Computed values

Crystal	Space group	System	Functional	Remark	Result
intermetallic RhPtCu₂	#123	-	MS2	-	density of states within about 0.2 eV of the Fermi level 1.003 states/eV per atom; mean Fermi velocity 3.010 10⁵ m/s; spin polarisation near the Fermi level -37.17 %; largest spin moment on one atom 0.783 μB
FeCoNi2	Cm	+3% biaxial strain in the (001) plane	MACE-MPA-0 (machine-learned potential)	-	energy relative to the unstrained cell 16.34 meV/atom; mean in-plane stress, positive in tension 7.271 GPa
intermetallic NiCu	#65	-	PET-OMat-S (machine-learned potential)	-	energy relative to the CuPt type structure 52.28 meV/atom
Ba2LaFe3O9	P-3m1	at 2.5 GPa	DFT-PBE	-	density of states within about 0.4 eV of the Fermi level 0.292 states/eV per atom; spin polarisation near the Fermi level -41.71 %; largest spin moment on one atom 2.853 μB
lead tin zinc selenide (Pb₃Sn₂ZnSe₆)	#99	-	HSEsol	-	computed band gap 0.5 eV
scandium oxide (Sc₂O₃)	#12	ε_[001] = -3.6%, uniaxial	DFT (r2SCAN)	-	hole mass (harmonic mean over directions) 2.771 m_e; energy relative to the unstrained cell 11.12 meV/atom; uniaxial stress, positive in tension -7.428 GPa
ZnN₄H₈Br₂	#12	biaxial ε∥ = +2%, (001) plane	DFT (r2SCAN)	doubtful	hole mass (harmonic mean over directions) 1.420 m_e
gallium aluminum arsenide (GaAl₃As₄)	#6	-	PBEsol+D3(BJ)	-	electron effective mass 0.10 m_e
TaNiSi	F-43m	-	WC	-	formation energy -0.4 eV/atom
Zn₃SSeTe	#156	-	DFT-PBE	-	elastic constant C13 30.77 GPa; elastic constant C33 104.6 GPa; elastic constant C44 22.69 GPa; Poisson's ratio (Hill average) 0.291; longitudinal speed of sound in a polycrystal 4.238 km/s; transverse speed of sound in a polycrystal 2.301 km/s
Bi2Se3	Pnma	-3% biaxial strain in the (010) plane	PET-OMat-S+D3(BJ) (machine-learned potential)	-	energy relative to the unstrained cell 10.95 meV/atom; mean in-plane stress, positive in tension -2.198 GPa
indium gallium aluminum antimonide (InGaAl₂Sb₄)	#1	ordered, space group P1, 54% unlike pairs	PET-OMat-S (machine-learned potential)	-	energy relative to the Cm order with 46% unlike pairs 4.017 meV/atom